DFT results

Task: estimate the PBEsol result for Ga4PbSi (R3m) (ε_[0001] = +2%, uniaxial).
Answer: mean transverse strain ε_trans -0.698 %

Q: What does PBEsol give for MgAl2O4 spinel (Fd-3m) (-1.5% biaxial strain in the (001) plane, other dimensions held)?
A: The average nearest-neighbor distance is 1.905 Å, the minimum first-shell distance around Al is 1.903 Å and the longest Al bond length in the first coordination shell is 1.914 Å.